r²SCAN predicts that Fe1 O3 Rb1 (Pnma) has a shear modulus of 15 GPa and a Young's modulus of 38 GPa.